Computed values

* MnNiSi in Pnma: r²SCAN bulk modulus B 156 GPa
* α-FeF3: HSE06 calculated band gap Eg 5.41 eV
* antiperovskite Ca3AuN: r²SCAN bulk modulus B 60 GPa
* CdInSbTe in R3m, no. 160: r2SCAN+rVV10 calculated minimum vertical gap between the valence and conduction bands 0.52 eV
* NaGdTi2O6 in Pmc21, no. 26: derived from displacements and Berry phases for the dielectric response (r2SCAN+U) average frequency ω_avg of the polar lattice vibrations 182 cm⁻¹
* Sr2Ag5Cd5 in Pmmm, no. 47, (120)-oriented surface: r²SCAN surface energy σ 0.75 J m⁻²
* Hf3Co4Zn in R-3m, no. 166: r²SCAN total magnetic moment per atom 0.27 μB/atom
* WMn3B4 in Pmm2, no. 25: r²SCAN E_form -0.44 eV per atom
* Fe3CoAl4 in I4/mmm: r²SCAN modulus of rigidity (G) 88 GPa, Young's modulus (Y) 217 GPa
* Li2BaI4 in Cccm: r²SCAN modulus of rigidity (G) 8 GPa, Young's modulus (Y) 21 GPa
* Ni5Ge3 in C2/c, no. 15: r²SCAN total magnetic moment per atom 0.00 μB/atom
* Rb2HgAsBr6 in Fm-3m, no. 225: r2SCAN+rVV10 density 4.64 g/cm^3, E_compound − E_competing phases 78 meV per atom, cohesive energy (E_coh) 2.49 eV per atom, density of states at the Fermi level 0.19 per eV per atom
* La3Zn3Ge2SbO14 in P321, no. 150: r²SCAN total magnetic moment per atom 0.00 μB/atom
* Ca3UO6 in R-3, (11-20) surface: r2SCAN+rVV10 surface energy σ 1.17 J m⁻²
* Ti3MnCo4 in R-3m, no. 166: r²SCAN total magnetic moment per atom 0.86 μB/atom
* CdInPS in Pmn21: r²SCAN bulk modulus B 63 GPa